| Formula | Space group | Theory | Result |
|---|---|---|---|
| LaCeO2Cl2 | P4mm | r2SCAN+U | electron density of states mass 1.2 m_e; effective density of conduction states at 300 K 3.2e+19 per cm³; distance to the next conduction band of its spin 0.34 eV; distance to the conduction bottom of the other spin 0.37 eV; hole mass 30 m_e; hole density of states mass 11 m_e |
| C7H6BrCl | Pna21 | r2SCAN+rVV10 | mean Bader basin volume (C) 10.6 Å³; mean Bader basin volume (H) 6.5 Å³; mean Bader basin volume (Br) 34.9 Å³; mean Bader basin volume (Cl) 30.7 Å³ |